Calculations on HgMn6Sm12 (Im-3, #204) with PBE yield a formation energy per atom of 0.10 eV per atom.
With rVV10, we obtain for S4TaTi (P-3m1, #164) (remark: doubtful: it includes the strain energy of another functional's geometry) a formation energy per atom of -1.29 eV per atom.
With PBE, we obtain for AgAlAu2Li4 (R-3m, #166) (remark: doubtful: it includes the strain energy of another functional's geometry) a formation energy per atom of -0.38 eV per atom.
With PBE, we obtain for SrGeS2 (Pmc21) (remark: doubtful: it includes the strain energy of another functional's geometry) a formation energy per atom of -1.21 eV per atom.
Calculations on Cl6Cs2GaTl (Fm-3m, #225) with PBE yield a formation energy per atom of -1.54 eV per atom.
Calculations on AlGaP2 (Cm, #8) (Cm ordered phase, 50% dissimilar pairs) with PBEsol yield a formation energy per atom of -0.48 eV per atom.
Calculations on AgInO (P4/mmm, #123) with LDA yield a formation energy per atom of -0.37 eV per atom.
With r2SCAN, we obtain for FeNi2Pt (F-43m, #216) (remark: doubtful: it includes the strain energy of another functional's geometry) a formation energy per atom of 0.41 eV per atom.